Calculated properties

formula, space group, functional, computed band gap [eV]
HfCu2P2, P-3m1, r2SCAN, 0.0
Mg(OH)₂, Cm, HSE06, 6.4
Ba(NH₂)₂, C2/m, DD-RSH-CAM with spin-orbit coupling, 5.6
Cu₂ZnB₂S₅, P1, DD-RSH-CAM with spin-orbit coupling, 3.2